DFT results

Formula, System, Functional, Remark, Result
"WBr5 + CH3 → WBr4 + CH3Br (abstraction, gas phase)", -, PBE0-D3(BJ)//ωB97X-D3(BJ), the same calculation in ωB97M-V missed its lab check on activation energies; strong spin-orbit coupling is left out, "activation enthalpy at 298 K (from separated reactants, triplet path) -10.3 kJ/mol"
gas-phase reaction Hdmap → CH3CHCHN(CH3)CH3 + H2O, Hdmap: 1-dimethylamino-2-propanol, ωB97M(2)//PBE0-D3(BJ), the same calculation in ωB97M-V missed its lab check on main-group barriers, activation enthalpy at 298 K (one step) 281.3 kJ/mol
gas-phase reaction BHI2 → BI + HI, -, RPBE//PBE0-D3(BJ), the same calculation in ωB97M-V missed its lab check on main-group barriers, activation enthalpy at 298 K (one step) 318.4 kJ/mol
gas-phase conversion of IrH(CO)4 to Ir(SiH3)(CO)4 via silylation by SiH4 with release of H2, -, ωB97M-V//ωB97X-D3(BJ), not checked against measurements, "activation enthalpy at 298 K (from separated reactants, singlet path) 241.7 kJ/mol"
the gas-phase reaction Sn(iPr-amd)2 + H2O → Sn(OH)(iPr-amd) + HiPr-amd, "iPr-amd: N,N'-diisopropylacetamidinato", ωB97M-V, not checked against measurements; the saddle lies below the separated products; the reactants first form a complex; the barrier from the reactants' complex may be much higher, "activation enthalpy at 298 K (one step, from separated reactants) -5.7 kJ/mol; Gibbs energy of activation at 298 K and 1 bar (one step, from separated reactants) 43 kJ/mol; Gibbs energy of activation at 500 K and 1 bar (one step, from separated reactants) 76 kJ/mol; Gibbs energy of activation at 700 K and 1 bar (one step, from separated reactants) 110 kJ/mol; activation entropy at 298 K and 1 bar (one step, from separated reactants) -163 J/(mol K)"
the gas-phase silylation Si(CH3)4 + SiH4 → CH3Si(CH3)2SiH3 + CH4, -, r2SCAN-D4//ωB97X-D3(BJ), not checked against measurements, "activation enthalpy at 298 K (from separated reactants, singlet path) 303.0 kJ/mol"
gas-phase reaction CrO2Cl2 + HF → CrO2FCl + HCl, -, ωB97M-V//PBE0-D3(BJ), not checked against measurements; the barrier from the reactants' complex may be much higher, "activation enthalpy at 298 K (one step, from separated reactants) 70.6 kJ/mol; Gibbs energy of activation at 298 K and 1 bar (one step, from separated reactants) 113 kJ/mol; Gibbs energy of activation at 500 K and 1 bar (one step, from separated reactants) 142 kJ/mol; Gibbs energy of activation at 700 K and 1 bar (one step, from separated reactants) 172 kJ/mol"
gas-phase reaction Zr(MeCp)2Me(OMe) + NH3 → Zr(MeCp)Me(NH2)(OMe) + MeCpH, -, PBE0-D3(BJ), not checked against measurements; the barrier from the reactants' complex may be much higher, "activation enthalpy at 298 K (one step, from separated reactants) 127.6 kJ/mol; activation entropy at 298 K and 1 bar (one step, from separated reactants) -145 J/(mol K)"
the gas-phase addition WOCl4 + N2H4 → W(NH2NH)(OH)Cl4, -, CCSD(T)//ωB97X-D3(BJ), "not checked against measurements; its basis overbinds saddles with such heavy atoms, so the barrier is probably too low", "activation enthalpy at 298 K (from separated reactants, singlet path) 35.6 kJ/mol"
the gas-phase oxidative addition RuCl2(CO)2 + Si2H6 → Ru(SiH3)2Cl2(CO)2, -, r2SCAN-D4//ωB97X-D3(BJ), the same calculation in ωB97M-V missed its lab check on activation energies, "activation enthalpy at 298 K (from separated reactants, triplet path) 67.6 kJ/mol"
the gas-phase abstraction HfF4 + CH3 → HfF3 + CH3F, -, ωB97M-V//ωB97X-D3(BJ), this method missed its lab check on activation energies; strong spin-orbit coupling is left out, "activation enthalpy at 298 K (from separated reactants, doublet path) 212.6 kJ/mol"
gas-phase reaction Hf(CH3O)3Cp + B(OH)(OSiH3)2 → Hf(OB(OSiH3)2)(CH3O)3 + CpH, second reactant: a molecular model of boron's hydroxyl; surface modeled: silica, ωB97M-V//ωB97X-D3(BJ), "not checked against measurements; another of the model's groups binds in the highest saddle, which may lie too low; part of the path wasn't followed, so the barrier may be higher", "activation enthalpy at 298 K (from separated reactants, singlet path) 45.5 kJ/mol"
gas-phase oxidative addition CoCp(CO) + CH4 → CoH(CH3)Cp(CO), -, r2SCAN-D4//ωB97X-D3(BJ), the same calculation in ωB97M-V missed its lab check on activation energies, "activation enthalpy at 298 K (from separated reactants, singlet path) 35.5 kJ/mol"
the gas-phase oxidative addition Ir(acac) + NH3 → IrH(acac)(NH2), acac: acetylacetonate, ωB97M-V//ωB97X-D3(BJ), this method missed its lab check on activation energies, "activation enthalpy at 298 K (from separated reactants, singlet path) -67.7 kJ/mol"
gas-phase reaction Rh(allyl)(cod) + NH3 → Rh(NH2)(cod) + propene, "cod: 1,5-cyclooctadiene", PBE0-D3(BJ), not checked against measurements; the saddle lies below the separated products; the barrier from the reactants' complex may be much higher, "activation enthalpy at 298 K (one step, from separated reactants) 62.9 kJ/mol; activation entropy at 298 K and 1 bar (one step, from separated reactants) -157 J/(mol K)"
gas-phase reaction In(OtBu) → In(OH) + Me2C=CH2, -, ωB97M-V//PBE0-D3(BJ), not checked against measurements, activation enthalpy at 298 K (one step) 257.5 kJ/mol; Gibbs energy of activation at 298 K and 1 bar (one step) 255 kJ/mol; Gibbs energy of activation at 500 K and 1 bar (one step) 253 kJ/mol; Gibbs energy of activation at 700 K and 1 bar (one step) 251 kJ/mol
gas-phase reaction AsH2(NEt2) → AsH3 + EtN=CHMe, -, PBE0-D3(BJ), not checked against measurements, activation enthalpy at 298 K (one step) 310.9 kJ/mol; activation entropy at 298 K and 1 bar (one step) -11 J/(mol K)
the gas-phase addition MoO2I2 + H2O → MoO(OH)2I2, -, PW6B95-D3(BJ)//ωB97X-D3(BJ), not checked against measurements, "activation enthalpy at 298 K (from separated reactants, singlet path) 73.0 kJ/mol"
gas-phase reaction SiH3Cl + NH3 → SiH3(NH2) + HCl, -, ωB97M-V//PBE0-D3(BJ), not checked against measurements; the barrier from the reactants' complex may be much higher, "activation enthalpy at 298 K (one step, from separated reactants) 55.1 kJ/mol; Gibbs energy of activation at 298 K and 1 bar (one step, from separated reactants) 98 kJ/mol; Gibbs energy of activation at 500 K and 1 bar (one step, from separated reactants) 127 kJ/mol; Gibbs energy of activation at 700 K and 1 bar (one step, from separated reactants) 156 kJ/mol"
"MoO2Cl2 + SiCl3 → MoO2Cl + SiCl4 (abstraction, gas phase)", -, ωB97M-V//ωB97X-D3(BJ), this method missed its lab check on activation energies, "activation enthalpy at 298 K (from separated reactants, doublet path) -9.2 kJ/mol"
gas-phase abstraction Ru(cymene)(chd) + OH → Ru(cyclo[C(C(CH3)2)CHCHC(CH3)CHCH])(chd) + H2O, "chd: 1,3-cyclohexadiene, cymene: p-cymene", r2SCAN-D4//ωB97X-D3(BJ), the same calculation in ωB97M-V missed its lab check on activation energies, "activation enthalpy at 298 K (from separated reactants, doublet path) -81.8 kJ/mol"
protonolysis reaction AlH(CH3)2(g) + HCl(g) → AlH(CH3)Cl(g) + CH4(g), -, ωB97M-V//ωB97X-D3(BJ), this method missed its lab check on activation energies, "activation enthalpy at 298 K (from separated reactants, singlet path) -0.7 kJ/mol"
the gas-phase reaction Si(CH3)3(OC(CF3)(CHC(CF3)(O))) → Hhfac + Si(CH2)(CH3)2, Hhfac: hexafluoroacetylacetone (enol), RPBE//ωB97M-V, the same calculation in ωB97M-V missed its lab check on main-group barriers, activation enthalpy at 298 K (one step) 248.4 kJ/mol
gas-phase reaction ZnI2 + HF → ZnFI + HI, -, PBE0-D3(BJ), not checked against measurements; the saddle lies below the separated products; the barrier from the reactants' complex may be much higher, "activation enthalpy at 298 K (one step, from separated reactants) 61.4 kJ/mol; activation entropy at 298 K and 1 bar (one step, from separated reactants) -112 J/(mol K)"
the gas-phase ligand exchange SiHCl3 + SiH3N(CH3)2 → SiHCl2N(CH3)2 + SiH3Cl, -, PBE0-D3(BJ)//ωB97X-D3(BJ), "not checked against measurements; part of the path wasn't followed, so the barrier may be higher", "activation enthalpy at 298 K (from separated reactants, singlet path) 41.5 kJ/mol"
gas-phase oxidative addition NbCp(CO)3 + NH3 → NbH(NH2)Cp(CO)3, -, ωB97M-V//ωB97X-D3(BJ), this method missed its lab check on activation energies, "activation enthalpy at 298 K (from separated reactants, singlet path) 30.5 kJ/mol"
the gas-phase reaction CoCp(CO)2 + Si(NH2)4 → Co(NHSi(NH2)3)(CO)2 + CpH, second reactant: a molecular model of an amino group; surface modeled: silicon nitride, PW6B95-D3(BJ)//ωB97X-D3(BJ), "not checked against measurements; another of the model's groups binds in the highest saddle, which may lie too low", "activation enthalpy at 298 K (from separated reactants, triplet path) 132.9 kJ/mol"
the gas-phase silylation TaCl5 + Si2Cl6 → Ta(SiCl3)Cl4 + SiCl4, -, ωB97M-V//ωB97X-D3(BJ), not checked against measurements; a far lower saddle may exist, "activation enthalpy at 298 K (from separated reactants, singlet path) 167.9 kJ/mol"
gas-phase reaction Ba(OtBu)2 → Ba(OH)(OtBu) + Me2C=CH2, -, CCSD(T)//PBE0-D3(BJ), not checked against measurements, activation enthalpy at 298 K (one step) 256.2 kJ/mol
gas-phase reaction Si2H6 → SiH4 + SiH2, -, CCSD(T)//ωB97M-V, the same calculation in ωB97M-V missed its lab check on main-group barriers; the saddle lies below the separated products, activation enthalpy at 298 K (one step) 181.6 kJ/mol
protonolysis reaction NbCl5 + HN(CH3)2 → Nb(N(CH3)2)Cl4 + HCl in the gas phase, -, CCSD(T)//ωB97X-D3(BJ), "the same calculation in ωB97M-V missed its lab check on activation energies; its basis overbinds saddles with such heavy atoms, so the barrier is probably too low", "activation enthalpy at 298 K (from separated reactants, singlet path) 25.7 kJ/mol"
gas-phase reaction HfI4 + Si(NH2)4 → Hf(NHSi(NH2)3)I3 + HI, second reactant: a molecular model of an amino group; surface modeled: silicon nitride, ωB97M-V//ωB97X-D3(BJ), "not checked against measurements; another of the model's groups binds in the highest saddle, which may lie too low", "activation enthalpy at 298 K (from separated reactants, singlet path) -21.3 kJ/mol"